Simulation summary

the reaction SiHC(CH3)(NCH3)2* → Me-amd* + SiH* on Ni(111), Me-amd: N,N'-dimethylacetamidinate | r2SCAN+rVV10//rev-vdW-DF2 (remark: not checked against measurements) | reaction energy relative to isolated adsorbed species, without coadsorbate interactions: -1.50 eV
splitting of CCCH₂CH₂CH(O)CO* into co-products CCCH₂CH₂CHO* and CO* on the (100) face of iridium | r2SCAN+rVV10//rev-vdW-DF2 (remark: not checked against measurements) | reaction energy relative to isolated adsorbed species, without coadsorbate interactions: -1.24 eV
the reaction SiH4* → SiH3* + H* on Ru/Si-terminated CsCl-type RuSi(110) precovered with 2.1 tmm per nm², 0.97 nm² cell, tmm: trimethylenemethane | optB88-vdW//rev-vdW-DF2 (remark: not checked against measurements; it may split as it lands) | reaction energy relative to isolated adsorbed species, without coadsorbate interactions: -0.16 eV
CH₂NC* → CH₂* + CN* on Si-terminated Mo₅Si₃(110) | rev-vdW-DF2 (remark: not checked against measurements) | reaction energy relative to isolated adsorbed species, without coadsorbate interactions: -0.47 eV
reaction Si(CH3)2(N(C(CH3)(NCH(CH3)2))(CH(CH3)2))* → Si(CH3)(N(C(CH3)(NCH(CH3)2))(CH(CH3)2))* + CH3* on Co(0001) | r2SCAN+rVV10//rev-vdW-DF2 (remark: not checked against measurements) | reaction energy relative to isolated adsorbed species, without coadsorbate interactions: -0.16 eV
the reaction Al(acac)Cl2* → Al(acac)Cl* + Cl* on Al/Cu-terminated θ-CuAl2(101), acac: acetylacetonate | RPBE//rev-vdW-DF2 (remark: this method puts whole depositions too far uphill) | reaction energy relative to isolated adsorbed species, without coadsorbate interactions: -0.48 eV
reaction Ta(NH2)(Cp)* → Ta(NH2)* + (Cp)* on N-terminated ε-TaN(10-11) | r2SCAN+rVV10//rev-vdW-DF2 (remark: this method puts whole depositions too far uphill) | reaction energy relative to isolated adsorbed species, without coadsorbate interactions: 0.68 eV
reaction Hacac* → acac* + H* on Ni/Si-terminated NiSi(010) (axes b < a < c), Hacac: acetylacetone (enol), acac: acetylacetonate | RPBE//rev-vdW-DF2 (remark: not checked against measurements) | reaction energy relative to isolated adsorbed species, without coadsorbate interactions: -1.01 eV
reaction Rh(CH2CHCH2)* → Rh* + CH2CHCH2* on Si-terminated MnP-type RhSi(011) (axes b < a < c) precovered with 15.2 Si per nm², slab cell with a surface area of 1.58 nm² | r2SCAN+rVV10//rev-vdW-DF2 (remark: this method puts whole depositions too far uphill) | reaction energy relative to isolated adsorbed species, without coadsorbate interactions: -0.09 eV
Y₂O₃(111) (bixbyite, Ia-3, clean surface), etch step PF3(g) → F (on 3 Y) + PF2 (on 1 O and 1 Y) (PF3 breaking its P-F bond), A_cell = 1.94 nm² | HSE06-D3(BJ)//r2SCAN+rVV10 (remark: not checked against measurements) | reaction energy ΔEr (product relative to isolated reactants): -2.97 eV
clean TiN(100), reaction WF6 → WF5* + F* (dissociative adsorption), in-plane supercell area 1.16 nm² | r2SCAN+rVV10 (remark: not checked against measurements; its electronic state is in doubt; the path was followed in a higher electronic state) | ΔE_rxn from the separated reactants to the product: -4.99 eV
H loss from Si₃H₈* to form SiH₃SiHSiH₃* and H* on the Si-terminated (111) facet of C54-type TiSi₂ already bearing 5.9 I adatoms per nm², slab cell with a surface area of 1.36 nm² | RPBE//rev-vdW-DF2 (remark: not checked against measurements; it may split as it lands; the surface itself rearranges; the layer rearranges into a higher form than its reference, and a lower one may exist; the layer has a lower arrangement that the search missed) | reaction energy relative to isolated adsorbed species, without coadsorbate interactions: 1.29 eV
otherwise H-covered Si(001)-(2×1) with SB steps (rebonded), reaction B2H6(g) → BH3* + BH3(g) (dissociative adsorption) at two neighbouring rebonded atoms at a step's foot (bare Si and bare Si), in-plane supercell area 4.73 nm² | HSE06-D3(BJ)//r2SCAN+rVV10 (remark: not checked against measurements; other bonds change too) | energy of the separated products relative to the separated reactants: -0.27 eV
elementary step CH₃CC* + * → CH₂CC* + H* on NiAl(100) with Al termination | RPBE//rev-vdW-DF2 (remark: not checked against measurements) | reaction energy relative to isolated adsorbed species, without coadsorbate interactions: -0.13 eV
vitreous MgSiO₃, reaction Si-O + H2 → Si-H + H-O of one molecule with one Si-O bond, at one 1.56 Å bond between the attacked Si (bonded to 4 O) and the leaving O (bonded to 1 Si and 1 Mg, bond angle 144°), selected for its low transition state | r2SCAN on r2SCAN+rVV10 geometries (remark: the same calculation in r2SCAN+rVV10 missed its lab check on reaction energies; a learned potential made the glass; the search is unsure in glasses with a metal; the attacked bond doesn't fully break) | overall reaction energy from the free gas molecule and guest-free glass to the product (negative if downhill): 1.38 eV
Si0.5Ge0.5(100)-(2×1), with one Cl on each dimer atom, etch step (*Si)GeCl3 + *Ge-Cl → *Si + *Ge + GeCl4(g) (GeCl4 leaving, with a neighbour's Cl; once the site has reacted with 2 Cl2), at the Ge that starts bonded to Cl at 2.18, Cl at 2.18, Cl at 2.19, Cl at 2.78 and Si at 2.53 Å, whose 2.53 Å bond breaks, 1.22 nm² cell | r2SCAN+rVV10 (remark: not checked against measurements; includes the strain of a crowded layer; may include the relief of strain in an etched pit; one random arrangement of the alloy) | reaction energy with the products still on the surface, before desorption: -0.77 eV
AlCl₂I* → AlCl₂* + I* on η2-CuAl(001) (Al/Cu-terminated, axis convention b < c < a) | optB88-vdW//rev-vdW-DF2 (remark: this method puts whole depositions too far uphill) | reaction energy relative to isolated adsorbed species, without coadsorbate interactions: 0.00 eV
CH₃NC(CH₃)NCH₂* → CH₃NC(CH₃)NCH* + H* on Cu(111) | optB88-vdW//rev-vdW-DF2 (remark: not checked against measurements) | reaction energy relative to isolated adsorbed species, without coadsorbate interactions: 0.60 eV
the reaction NH2NH* → NHNH* + H* on Pt(111) | RPBE//rev-vdW-DF2 (remark: not checked against measurements) | reaction energy relative to isolated adsorbed species, without coadsorbate interactions: 0.39 eV
RuO₃(OH)* → RuO₃* + OH* on Al/Ru-terminated RuAl(110) | RPBE//rev-vdW-DF2 (remark: this method puts whole depositions too far uphill) | reaction energy relative to isolated adsorbed species, without coadsorbate interactions: -0.29 eV
hydroxylated monoclinic HfO2(-111), with 2.3 terminal OH and 2.3 bridging OH per nm², reaction O-H* + MoF6 → O-MoF5* + HF (first ligand exchange), 1.31 nm² cell | ωB97M-V//r2SCAN+rVV10 (remark: not checked against measurements; a surface atom is also pulled from its site; other bonds change too) | energy of the separated products relative to the separated reactants: -3.03 eV
CH₃CHCHC* → CH₂CHCHC* + H* on Rh(100) | RPBE//rev-vdW-DF2 (remark: not checked against measurements) | reaction energy relative to isolated adsorbed species, without coadsorbate interactions: 0.16 eV
the reaction NH3* → NH2* + H* on Ru(0001) precovered with 6.9 Cl per nm², 1.02 nm² cell | optB88-vdW//rev-vdW-DF2 (remark: not checked against measurements) | reaction energy relative to isolated adsorbed species, without coadsorbate interactions: 0.79 eV
(0001) surface of α-Al₂O₃, hydroxylated with 15.3 bridging OH per nm², reaction O-H* + Al2Cl6 → O-Al2Cl5* + HCl (first ligand exchange), A_cell = 1.37 nm² | HSE06-D3(BJ)//r2SCAN+rVV10 (remark: not checked against measurements) | reaction energy from separated reactants to separated products at the most favorable site found: -2.98 eV